Computed values

hafnon (hafnium orthosilicate), yttrium at the hafnium position complexed with titanium at the hafnium position (YHf–TiHf), charge -1, atom: Y with 8 O at 2.22 to 2.41 Å, part of the defect; PBEsol ΔSCF on r²SCAN geometries (remark: such values missed their lab check, which had only other elements); core-level Y 3d binding-energy shift (relative to Y on Hf's site at charge -1) 0.04 eV
alpha-calcium fluoride, hydrogen in an interstitial position complexed with yttrium at the calcium position (H_i–Y_Ca), charge 0, atom: Y with 1 H at 2.21 Å and 8 F at 2.28 to 2.40 Å, part of the defect; PBEsol ΔSCF on r²SCAN geometries (remark: such values missed their lab check, which had only other elements; less sure, as charge may have moved towards the hole); core-level Y 3d binding-energy shift (relative to Y on Ca's site at charge +1) -1.25 eV